DFT results

We ran AK13 on monoclinic In₂Ga₂Se₃Te (Pm, no. 6) and found that its computed energy band gap is 1.5 eV.

We ran PBEsol on a (100) film of HfZrCoAs (about 10 Å thick (on the ordered crystal's own axes), with P for the outermost As) and found that its computed energy band gap is 0.0 eV.